Formula; Space group; Functional; Remark; Elastic stiffness constant C44 [GPa]; Polycrystalline Poisson's ratio ν (Hill average); Speed of sound (longitudinal, polycrystalline) [km/s]; Transverse sound velocity vt of the polycrystalline aggregate [km/s]; Debye temperature (elastic) [K]
hexagonal Nb₂GeAs; P6₃/mmc; MACE-MPA-0 (machine-learned potential); doubtful: it relaxed to a cell whose proportions differ from the given one's by over 8%; 120.8; 0.319; 5.319; 2.741; 348.8